r²SCAN predicts that interstitial molecular O₂ in amorphous In₂O₃ (for EF at the CB minimum and a reservoir of O₂ gas, at the edge of a void where it settles at charge 0 as triplet O₂, one O having zero metal coordination and its partner attached to In at 2.54 Å) (remark: a learned potential made the glass; not checked against measurements, and a related check on crystals missed; without dispersion; one site in one model) has an energy of formation for charge state 0 of 0.74 eV and an energy of formation for charge state -1 of 0.52 eV. DD-PBE0 gives the Cl_O defect in a-Ga-Zn-O (Ga/Zn = 1/1) (O site originally coordinated by two Ga (1.83, 1.84 Å) and one Zn (1.98 Å), Fermi level at the CBM, referenced to ½Cl₂ and ½O₂) (remark: a learned potential made the glass; not checked against measurements; one site in one model) an energy of formation for charge state +1 of 3.54 eV.